Simulation summary

1. cadmium beryllium sulfide (CdBeS2) (Pna21, no. 33): DFT-r2SCAN G 35 GPa, elastic modulus 90 GPa
2. tin silicide (SnSi23) (P3m1, no. 156): DFT-r2SCAN bulk modulus B 93 GPa